{"compound": "AlSc2Ga3N6", "space_group": "P3m1", "system": "-2% uniaxial strain along [0001]", "method": "PBEsol", "hole effective mass mh* harmonically averaged over directions [m_e]": 0.714, "ΔE vs. the undeformed cell [meV/atom]": 5.659, "σ_uniaxial (tensile > 0) [GPa]": -8.984}
{"compound": "AgCu2Ni", "space_group": "F-43m", "system": "on the lattice of AgCu2Al", "method": "LDA", "electronic density of states near the Fermi level (within about 0.2 eV) [states/eV per atom]": 0.462, "mean carrier speed at the Fermi energy [10⁵ m/s]": 5.759, "largest atomic spin magnetic moment [μB]": 0.000}
{"compound": "InSbSeTe2", "space_group": "Imm2", "method": "PET-MAD-S 1.6 (machine-learned potential)", "remark": "without LO-TO splitting", "top zone-centre optical mode [cm-1]": 150}
{"compound": "TaSiC2", "space_group": "R3m", "system": "on the lattice of TiSiC2", "method": "PBEsol", "c13 [GPa]": 157.5, "c33 [GPa]": 450.1, "c44 [GPa]": 49.80, "polycrystalline Poisson's ratio ν (Hill average)": 0.338, "polycrystalline longitudinal sound velocity [km s⁻¹]": 6.702, "transverse elastic wave velocity in the polycrystal [km s⁻¹]": 3.320}
{"compound": "YGa₃", "space_group": "#221", "system": "at the lattice parameters of ScGa₃", "method": "r2SCAN", "electronic density of states near the Fermi level (within about 0.2 eV) [states/eV per atom]": 0.380}
{"compound": "PbSiC₂", "space_group": "#160", "system": "biaxially strained by -2% in the (0001) plane", "method": "PBE", "length of lattice vector a [Å]": 3.350, "c-axis length [Å]": 17.15, "theoretical density [g/cc]": 7.747, "average distance from each atom to its closest neighbor [Å]": 1.967, "min. Si–1NN distance [Å]": 1.839, "largest Si–ligand distance in the first coordination shell [Å]": 2.011}
{"compound": "CaAl2Ge2", "space_group": "P-3m1", "system": "+1.6% uniaxial strain along [0001]", "method": "LDA", "electronic density of states near the Fermi level (within about 0.2 eV) [states/eV per atom]": 0.107, "ΔE vs. the undeformed cell [meV/atom]": 1.596, "σ_uniaxial (tensile > 0) [GPa]": 1.491}
{"compound": "PtSe", "space_group": "#194", "method": "PBEsol", "remark": "doubtful", "mean carrier speed at the Fermi energy [10⁵ m/s]": 5.636}
{"compound": "ScAu₂", "space_group": "#139", "method": "PBEsol", "atomic volume [Å³/atom]": 17.8}
{"compound": "nitratine (NaNO3)", "space_group": "R-3c", "system": "-2% biaxial strain in the (0001) plane", "method": "PBE+D3", "theoretical smallest valence-to-conduction band gap at the same k-point [eV]": 3.134}
{"compound": "RuNiBi₂", "space_group": "#164", "system": "(0001)-plane biaxial strain: +1.6%, cell clamped out of plane", "method": "PBEsol", "theoretical band gap [eV]": 0.00}
{"compound": "chromium nitride (CrN)", "space_group": "#139", "system": "+2.25% [110]/[001] shear strain", "method": "PBE", "remark": "doubtful", "electronic density of states near the Fermi level (within about 0.4 eV) [states/eV per atom]": 0.502}
{"compound": "Mg₃Zn₂Se₅", "space_group": "#12", "method": "PBEsol", "conduction-band effective mass [m_e]": 0.26}
{"compound": "Cs₃NbAl₂Si₃", "space_group": "#189", "method": "PBE", "theoretical density [g/cc]": 3.398, "average distance from each atom to its closest neighbor [Å]": 3.001, "length of lattice vector a [Å]": 7.493, "c-axis length [Å]": 6.329, "mean distance d_avg of the 3 nearest atoms from the Si site [Å]": 2.498}
{"compound": "C54-titanium disilicide", "system": "at 9 GPa", "method": "PBE", "electronic density of states near the Fermi level (within about 0.2 eV) [states/eV per atom]": 0.351}
{"compound": "TiAlO3", "space_group": "R3c", "method": "LDA", "magnetization M [μB/atom]": 0.20}
{"compound": "NaCsGeCl₆", "space_group": "#216", "method": "PBE+D3(BJ)", "theoretical smallest valence-to-conduction band gap at the same k-point [eV]": 1.535}
{"compound": "Pb2OF5", "space_group": "C2/m", "system": "on the lattice of Sn2OF5", "method": "HSE06", "theoretical smallest valence-to-conduction band gap at the same k-point [eV]": 2.595}
{"compound": "Mg₄ZnS₂Te₃", "space_group": "#160", "method": "PBE", "theoretical density [g/cc]": 3.537, "average distance from each atom to its closest neighbor [Å]": 2.588, "length of lattice vector a [Å]": 4.317, "c-axis length [Å]": 53.20, "mean distance d_avg of the 4 nearest atoms from the Mg site [Å]": 2.653}
{"compound": "anatase-type zirconia", "system": "(110)-plane biaxial strain: -3%, cell clamped out of plane", "method": "PBEsol", "wavenumber of the lowest-lying optical phonon at the Brillouin zone centre (negative if imaginary) [cm-1]": 23.96, "average high-frequency dielectric constant": 4.484, "isotropically averaged refractive index n(λ → ∞)": 2.117, "observed": "unstrained ZrO2 (phase not stated): electronic permittivity 4.8 (refractive index squared), refractive index 2.2 (at 633 nm)"}
{"compound": "chromium niobate (CrNbO₄)", "space_group": "#65", "system": "AFM, alternating (110) planes", "method": "r2SCAN", "remark": "doubtful: it includes the strain energy of another functional's geometry", "total energy with respect to the ferromagnetically initialized calculation [meV per Cr atom]": -14.29}
{"compound": "yavapaiite-type BaSnP₂O₈", "system": "ε_[001] = +1.6%, uniaxial", "method": "PBEsol", "theoretical smallest valence-to-conduction band gap at the same k-point [eV]": 3.976, "observed": "unstrained BaSnP2O8 (C2/m): optical gap 3.65 eV (UV absorption edge, UV-Vis absorption)"}
{"compound": "W5Mo2N7", "space_group": "P-6m2", "system": "+2% uniaxial strain along [0001]", "method": "PBEsol", "electronic density of states near the Fermi level (within about 0.4 eV) [states/eV per atom]": 0.528, "ΔE vs. the undeformed cell [meV/atom]": 6.817, "σ_uniaxial (tensile > 0) [GPa]": 10.88}
{"compound": "tin dioxide (SnO₂)", "space_group": "#194", "method": "r2SCANh", "theoretical band gap [eV]": 3.32, "observed": "SnO2 (rutile, P42/mnm): band gap 3.59 eV (direct forbidden)"}